Q: What does MACE-MPA-0 (machine-learned potential) give for YMn2In (space group R3m)?
A: The ΔE_f is -0.06 eV per atom.

Task: estimate the optB86b-vdW result for SrLuCo4Ge4 (space group Cmmm) (remark: doubtful: it includes the strain energy of another functional's geometry).
Answer: ΔE_f -0.51 eV per atom

Task: estimate the PET-MAD-S 1.6 (machine-learned potential) result for MgLuCuP2 (space group P3m1).
Answer: ΔE_f -1.03 eV per atom

Task: estimate the HSE06 result for CsAuC2 (space group P4/mmm).
Answer: ΔE_f 0.14 eV per atom

Task: estimate the PET-OMat-S (machine-learned potential) result for Y4Au3Li (space group P4/mmm).
Answer: ΔE_f -0.65 eV per atom

Q: What does PBEsol give for MgCd2ZnSe4 (space group R3m)?
A: The ΔE_f is -0.74 eV per atom.

Q: What does LAK give for TaNi6In (space group P4/mmm) (remark: doubtful: it includes the strain energy of another functional's geometry)?
A: The ΔE_f is -0.11 eV per atom.

Q: What does r2SCAN give for Pd2Cu3In (space group P-62m)?
A: The ΔE_f is -0.18 eV per atom.

Task: estimate the optB86b-vdW result for ordered VMo0.75W0.25 (space group Fmmm) (remark: doubtful: it includes the strain energy of another functional's geometry).
Answer: ΔE_f -0.09 eV per atom

Task: estimate the r2SCAN+D3(BJ)-ATM result for NaLuBi2O6 (space group R3).
Answer: ΔE_f -1.92 eV per atom

Task: estimate the r2SCAN result for ordered Cd0.375Hg0.625S0.75Se0.25 (space group P3m1).
Answer: ΔE_f -0.44 eV per atom

Task: estimate the r2SCAN result for Mg3Ni2Cu (space group Cmmm).
Answer: ΔE_f -0.07 eV per atom